clean molybdenum (110) surface, ordered monolayer of the phosphonic acid C6H6F9O3P (R-PO(OH)2 → RPO3H* + ½ H2, R = 1H,1H,2H,2H-perfluorohexyl), molecular coverage 3.58 nm⁻², 1 per periodic cell / r2SCAN+rVV10 on rev-vdW-DF2 geometries (remark: this kind of calculation missed its lab check; such changes were mostly too negative) / change in work function on coating: -0.24 eV
OH-covered (0001) face of α-Al2O3 bearing 15.3 bridging OH groups per square nanometre, ordered monolayer of the silanetriol C6H8O3Si (O-H* + R-Si(OH)3 → O-Si(OH)2R* + H2O, R = phenyl), molecular coverage 3.41 nm⁻², 2 per periodic cell / optB88-vdW on rev-vdW-DF2 geometries (remark: this kind of calculation missed its lab check; such changes were mostly too negative; the silanes aren't cross-linked) / change in work function on coating (the step in the vacuum level, with no band bending): 0.31 eV
clean platinum (111) surface, ordered monolayer of the thiol C8H18S (R-SH → RS* + ½ H2, R = octyl), molecular coverage 3.75 nm⁻², 1 per periodic cell / BEEF-vdW on rev-vdW-DF2 geometries (remark: this kind of calculation missed its lab check; such changes were mostly too negative) / change in work function on coating: -1.94 eV
clean (111) facet of Cu2O, ordered monolayer of the thiol C4H10S (R-SH → RS* + H*, R = butyl, H* on a surface anion), molecular coverage 3.23 nm⁻², 1 per periodic cell / BEEF-vdW on rev-vdW-DF2 geometries (remark: this kind of calculation missed its lab check; such changes were mostly too negative; a non-stoichiometric surface may be more stable; includes a rearrangement of the surface) / change in work function on coating (the step in the vacuum level, with no band bending): -1.24 eV
clean (100) facet of TiN, ordered monolayer of the phosphonic acid C4H11O3P (R-PO(OH)2 → RPO3* + H2, R = butyl), molecular coverage 4.48 nm⁻², 2 per periodic cell / BEEF-vdW on rev-vdW-DF2 geometries (remark: this kind of calculation missed its lab check; such changes were mostly too negative) / change in work function on coating: 1.96 eV
clean (101) facet of anatase-phase TiO2, ordered monolayer of the carboxylic acid C9H18O2 (R-COOH → RCOO* + H*, R = octyl, H* on a surface anion), molecular coverage 2.58 nm⁻², 1 per periodic cell / BEEF-vdW on rev-vdW-DF2 geometries (remark: this kind of calculation missed its lab check; such changes were mostly too negative) / change in work function on coating (the step in the vacuum level, with no band bending): -1.28 eV
bare W(110), ordered monolayer of the thiol C2H6S (R-SH → RS* + ½ H2, R = ethyl), 4.72 molecules per nm², 1 per cell / r2SCAN+rVV10 on rev-vdW-DF2 geometries (remark: this kind of calculation missed its lab check; such changes were mostly too negative) / change in work function on coating: -2.25 eV
bare monoclinic ZrO2(-111), ordered monolayer of the amine C12H27N (R-NH2 → RNH2*, R = dodecyl), 2.25 molecules per nm², 1 per cell / optB88-vdW on rev-vdW-DF2 geometries (remark: this kind of calculation missed its lab check; such changes were mostly too negative) / change in work function on coating (the step in the vacuum level, with no band bending): -1.34 eV
(111) face of Si with one Si–H bond per top-layer atom, ordered monolayer of the alkyne C6H10 (Si-H* + R-C≡CH → Si-CH=CHR*, R = butyl), molecular coverage 5.21 nm⁻², 2 per periodic cell / BEEF-vdW on rev-vdW-DF2 geometries (remark: this kind of calculation missed its lab check; such changes were mostly too negative) / change in work function on coating (the step in the vacuum level, with no band bending): -1.15 eV
unmodified HfO2(001) in the monoclinic phase, ordered monolayer of the carboxylic acid C12H24O2 (R-COOH → RCOO* + H*, R = undecyl, H* on a surface anion), molecular coverage 3.79 nm⁻², 1 per periodic cell / r2SCAN+rVV10 on rev-vdW-DF2 geometries (remark: this kind of calculation missed its lab check; such changes were mostly too negative; includes a rearrangement of the surface) / change in work function on coating (the step in the vacuum level, with no band bending): -1.78 eV
bare Au(111), ordered monolayer of the thiol C12H10S (R-SH → RS* + ½ H2, R = biphenyl-4-yl), 4.58 molecules per nm², 2 per cell / optB88-vdW on rev-vdW-DF2 geometries (remark: this kind of calculation missed its lab check; without the metal adatoms that real thiolates bind; such changes were mostly too negative; noisy by about 0.05 eV; without the herringbone reconstruction) / change in work function on coating: -1.39 eV
clean cobalt (0001) surface, ordered monolayer of the phosphonic acid C8H19O3P (R-PO(OH)2 → RPO3H* + ½ H2, R = octyl), molecular coverage 3.81 nm⁻², 1 per periodic cell / r2SCAN+rVV10 on rev-vdW-DF2 geometries (remark: this kind of calculation missed its lab check; such changes were mostly too negative) / change in work function on coating: -1.55 eV